Calculated properties

| Formula | Case | Method | Remark | Result |
|---|---|---|---|---|
| α-cristobalite SiO2(101) with 4.9 single silanols per nm² | etch step (*O)3Si(OH) + FNO(g) → (*O)3SiF + OH(NO)(g) (FNO replacing OH), 1.63 nm² cell | rev-vdW-DF2//r2SCAN+rVV10 | not checked against measurements | E_ads of the reactant prior to reaction (more negative = stronger binding) -0.43 eV; net reaction energy including product desorption, relative to the separated reactants -0.38 eV; energy of reaction at the most favorable site found, from isolated reactants to desorbed products -0.47 eV; energy change from the separated reactants to the products as adsorbed, desorption not included -0.72 eV; desorption energy of the volatile product 0.35 eV |
| Si(111), with one CH3 on each top Si atom | etch step (*Si)3Si(CH3) + H2O(g) → (*Si)3Si(OH) + CH4(g) (H2O replacing CH3), 1.15 nm² cell | RPBE//r2SCAN+rVV10 | not checked against measurements | E_ads of the reactant prior to reaction (more negative = stronger binding) 0.05 eV; net reaction energy including product desorption, relative to the separated reactants -1.04 eV; energy change from the separated reactants to the products as adsorbed, desorption not included -0.98 eV; desorption energy of the volatile product -0.06 eV |
| bilayer-stepped 4H-SiC(0001), otherwise H-saturated | reaction SiF4(g) → SiF3* + F* (dissociative adsorption) at two neighbouring atoms of a step's edge (bare C and bare C), 2.62 nm² cell | HSE06-D3(BJ)//r2SCAN+rVV10 | not checked against measurements | adsorption energy before reaction, E(adsorbed) − E(separated) -0.27 eV; reaction energy relative to the separated reactants -1.06 eV |
| H/Ge(111) | reaction SnCl4(g) + H* → SnCl3* + HCl(g) (exchange with a surface group; the two bonds swap partners) at a surface Ge atom, 1.25 nm² cell | HSE06-D3(BJ)//r2SCAN+rVV10 with a ωB97M-V cluster correction | not checked against measurements | adsorption energy before reaction, E(adsorbed) − E(separated) -0.48 eV; overall reaction energy, from separated reactants to separated products -0.62 eV; E_rxn with the gaseous product still adsorbed, relative to the separated reactants -0.89 eV; desorption energy of the gas-phase product 0.26 eV |